DFT results

Compound & Case & Method & Remark & Harmonic wavenumber [cm-1] \\
\hline
Si(001)-(2×1) surface terminated with hydrogen except at the reaction site & band of the wag of SiH2 bonded to Cl and Sn (one mode per cell) at the reacting site after the step SiH2Cl2(g) → SiH2Cl* + Cl* (at the two atoms of one dimer (bare Si and bare Sn)), cell area 2.4 nm² & DFT-PBEsol & the product may have lower forms & 742 \\
amorphous SiO₂ with a surface OH density of 4.1 nm⁻² & band of the Si-O stretch of OH bonded to Si (mixed with the motion of the slab's own bonds; the higher in wavenumber of 2 such; one mode per cell) at the reacting site before the step O-H* + SiH2I2 → O-SiH2I* + HI, cell area 1.5 nm² & DFT-PBEsol & such values missed their lab check in r2SCAN+rVV10; one small patch, and a learned potential made the glass & 944 \\